Simulation summary

| crystal | space group | method | K0 [GPa] |
|---|---|---|---|
| RuInNaH6 | P312 | DFT (r2SCAN) | 44 |
| Al4InNAs4 | Imm2 | MACE-MPA-0 (machine-learned potential) | 82 |